Calculated properties

compound; case; functional; length of the shortest bond between Nb and a carboxyl O of the ligand [Å]; longest bond distance between Nb and a carboxyl O of the ligand [Å]; r(Nb-oxo) [Å]; Nb–OH bond length [Å]; shortest niobium–water bond length [Å]; Nb–H2O bond length (max) [Å]
uncharged aqueous species [NbO(C2O4)(OH)(H2O)2]; "distorted octahedral, singlet, ligand bound by 2 carboxyl O; ligand, in any protonation state: oxalate"; B3LYP-D4/C-PCM with no outer waters; 2.055; 2.120; 1.718; 1.918; 2.162; 2.356